Calculated properties

Formula  Space group  System  Method  Result
K2YbCl4  I4/mmm  -  PET-OMat-S (machine-learned potential)  single-crystal elastic constant C11 48.15 GPa; single-crystal elastic constant C12 5.71 GPa; single-crystal elastic constant C13 7.96 GPa; single-crystal elastic constant C33 28.70 GPa; single-crystal elastic constant C44 4.25 GPa
Cs2NiF5  P4/mmm  -1.2% uniaxial strain along [001]  PET-OMat-S (machine-learned potential)  cell volume per atom 22 Å3/atom
Pd<sub>2</sub>CuGa  P4/mmm  -  r²SCAN+rVV10  cell volume per atom 14 Å3/atom
In<sub>2</sub>Al<sub>3</sub>AsBi<sub>4</sub>  R3m  constrained to the In<sub>2</sub>Al<sub>3</sub>AsSb<sub>4</sub> lattice  r2SCAN meta-GGA  mean nearest-neighbor separation 2.667 Å; average Bi-site bond length (4 nearest neighbors) 2.732 Å
half-Heusler CdCuSb  -  -  r2SCAN meta-GGA  cell volume per atom 21 Å3/atom
ZrAu<sub>2</sub>  I4/mmm  -  HSE06 hybrid DFT  calculated bandgap 0.0 eV
YSH  P-6m2  -0.8% (11-20) biaxial strain  r2SCAN meta-GGA  strain energy E<sub>s</sub> 1.493 meV atom⁻¹; half-trace of the in-plane stress tensor (compression negative) -1.856 GPa
AgSn2  Fm-3m  -  PET-OMAD-S (machine-learned potential)  min. optical phonon freq. at Γ (imag. as negative) 96.68 cm^-1